{"formula": "KY₂CuS₄", "sg": "Cmcm", "case": "(001)-oriented surface, KCuS-terminated, with S beneath, from the bulk band edges", "xc": "HSE06", "VBM depth below vacuum [eV]": 5.00}
{"formula": "Ca(H₂PO₄)₂·H₂O", "sg": "P1̄", "case": "(010)-oriented surface, H-terminated, with a half layer of O, H, O, H and O beneath, from the bulk band edges", "xc": "HSE06", "VBM depth below vacuum [eV]": 8.68}
{"formula": "double perovskite Sr₂NdSbO₆", "case": "(001)-oriented surface, O-terminated, with 2 Sr beneath, from the bulk band edges", "xc": "r2SCAN", "remark": "4f levels left out", "VBM depth below vacuum [eV]": 4.55}
{"formula": "AgMnSnS4", "sg": "Imma", "case": "(001) surface, ending in 2 S over 2 Sn, from the bulk band edges", "xc": "r2SCAN", "VBM depth below vacuum [eV]": 5.87}
{"formula": "double perovskite Pb₂MgTeO₆", "sg": "Fm3̄m", "case": "(110)-oriented surface, terminated by 2 O, with Pb₂MgTeO₂ beneath, from the bulk band edges", "xc": "HSE06", "VBM depth below vacuum [eV]": 6.98}
{"formula": "LiRhF6", "sg": "R-3", "case": "(01-12) surface, ending in F over 2 F, from the bulk band edges", "xc": "r2SCAN", "VBM depth below vacuum [eV]": 8.66}
{"formula": "BaNb₂V₂O₁₁", "sg": "R3̄m", "case": "(011̄2)-oriented surface, terminated by a half layer of O, with O beneath, from the bulk band edges", "xc": "r2SCAN", "VBM depth below vacuum [eV]": 9.09}
{"formula": "MgAlON", "sg": "Pca2₁", "case": "(110)-oriented surface, O-terminated, with Mg beneath, from the bulk band edges", "xc": "r2SCAN", "VBM depth below vacuum [eV]": 4.78}
{"formula": "BaZr₄(PO₄)₆", "sg": "R3̄", "case": "(101̄4)-oriented surface, O-terminated, with Zr₂O₂ beneath, from the bulk band edges", "xc": "HSE06", "VBM depth below vacuum [eV]": 8.42}
{"formula": "Sr₂Sb₂O₂S₃", "sg": "C2/m", "case": "(201̄)-oriented surface, S-terminated, with Sb beneath, from the bulk band edges", "xc": "r2SCAN", "VBM depth below vacuum [eV]": 4.52}
{"formula": "Bi₂Sn₃Te₆", "sg": "R3̄m", "case": "(0001)-oriented surface, Te-terminated, with Bi beneath, from the bulk band edges", "xc": "r²SCAN+rVV10", "VBM depth below vacuum [eV]": 4.67}
{"formula": "Rb₂Gd₄Cu₄S₉", "sg": "C2/m", "case": "(001)-oriented surface, Cu-terminated, with S beneath, from the bulk band edges", "xc": "HSE06", "VBM depth below vacuum [eV]": 5.28}
{"formula": "Ca2MgMoO6", "sg": "P21/c", "case": "(10-1) surface, ending in O over O, from the bulk band edges", "xc": "HSE06", "VBM depth below vacuum [eV]": 7.86}
{"formula": "K₂(OH)Br", "sg": "P2₁/m", "case": "(100)-oriented surface, H-terminated, with Br beneath, from the bulk band edges", "xc": "r2SCAN", "VBM depth below vacuum [eV]": 5.51}
{"formula": "ordered CuGaTe₀.₅S₁.₅", "sg": "C2", "case": "(111̄)-oriented surface, CuGaTeS-terminated, with Ga beneath, from the bulk band edges", "xc": "HSE06", "VBM depth below vacuum [eV]": 5.86}
{"formula": "MnVO₄", "sg": "Imma", "case": "(001)-oriented surface, terminated by 2 O, with V beneath, from the bulk band edges", "xc": "r²SCAN+U", "VBM depth below vacuum [eV]": 7.67}